DFT results

[RPBE//rev-vdW-DF2] surface reaction SiI₄* → SiI₃* + I* on the Ni-terminated δ-Ni₂Si(100) surface (axes b < a < c) (remark: not checked against measurements): ΔE_rxn (species adsorbed separately) = -1.89 eV
[r2SCAN] beta-trisilicon tetranitride, P-for-Si substitution, M_tot = 1 μ_B at q = 0, M_tot = 0 μ_B at q = -1, metastable state at q = 0 (remark: one charge is never the lowest (negative U); it has rearranged away from the named sites; such values missed their lab check): relaxation energy in charge state 0, from the equilibrium geometry of charge state -1 = 2.01 eV, relaxation energy in charge state -1, from the equilibrium geometry of charge state 0 = 2.54 eV
[LAK on r²SCAN geometries] amorphous Ga-Zn oxide (Ga:Zn = 5:1), Ga atom (bonded to 4 O; 3.76 Å from the defect) at interstitial H (charge +1; as a hydroxyl; nearest metals Ga at 2.4 Å, Zn at 2.4 Å, Ga at 2.6 Å, Ga at 3.1 Å and Ga at 3.2 Å) (remark: such values missed their lab check; a learned potential made the glass): ⁷¹Ga quadrupolar coupling constant C_Q = 22.4 MHz
[CCSD(T)//ωB97X-D3(BJ)] gaseous CF3CHFCHF2, name: 1,1,1,2,3,3-hexafluoropropane: vertical IP = 13.28 eV, adiabatic ionization energy = 12.00 eV
[HSE06] carbon substituting for boron next to an adsorbed hydrogen atom in suspended monolayer h-BN (remark: the same atoms are lower as another defect; such values missed their lab check): ε(+2/0) − Ev = -0.50 eV, ε(+2/0) − E_vac = -7.07 eV
[r2SCAN] interstitial C at the coincidence interface of tetragonal WSi2(110) with Ta-terminated WC-type TaN(0001), one solute atom per 0.71 nm², matched at 4:9 surface cells, rotated by 0.2°, TaN strained by 3.1% and 2.3% (remark: this method missed its lab check; an idealized interface, with no sites tried inside the TaN; the host has moments that may be an artifact; the conductor would break within itself first): ΔW_sep per solute atom (Rice-Wang), solute on the TaN fracture surface, negative for embrittlement = -1.18 eV, solute-induced change in the work of separation per unit area, with the solute left on the TaN fracture surface = -0.27 J m-2
[HSE06 (partly with r²SCAN force constants) + T-matrix and Boltzmann transport] ZnInGaO4 (R3m), Na on Zn's site, ordered model, charge -1, no free-carrier scattering, 1e20 defects/cm³ (remark: the same calculation in r2SCAN missed its lab check on dopants that give free carriers; the change in the bonds probably reaches beyond the atoms calculated; the real, disordered material conducts heat much less well): average phonon-defect relaxation rate 1/τ at 0.5 THz, mass mismatch only = 0.0020 ns⁻¹, average phonon-defect relaxation rate 1/τ at 1 THz, mass mismatch only = 0.032 ns⁻¹, average phonon-defect relaxation rate 1/τ at 1.5 THz, mass mismatch only = 0.16 ns⁻¹, average phonon-defect relaxation rate 1/τ at 2 THz, mass mismatch only = 0.55 ns⁻¹, average phonon-defect relaxation rate 1/τ at 3 THz, mass mismatch only = 6.1 ns⁻¹, average phonon-defect relaxation rate 1/τ at 4 THz, mass mismatch only = 19 ns⁻¹
[HSE06] α-quartz SiO2 (P3221), vanadium (V, which isn't a vacancy) on Si's site, in its lowest form at each charge (remark: not checked against measurements): relaxation volume in charge state +1 with the Fermi level at the valence band maximum = 4.7 Å3, relaxation volume in charge state +1 with the Fermi level at the conduction band minimum = 21.5 Å3, biaxial strain coefficient of the formation energy ((001) plane, tensile strain positive) in charge state +1, Fermi energy at the valence-band maximum = -11 meV/%, lowest slope of formation energy vs. tensile strain among defect orientations, uniaxial stress along [100], charge +1, Fermi level at the valence band maximum = -9 meV/%, maximum strain derivative of the defect formation energy over orientations, uniaxial tension along [100], charge state +1, Fermi level at the VBM = 3 meV/%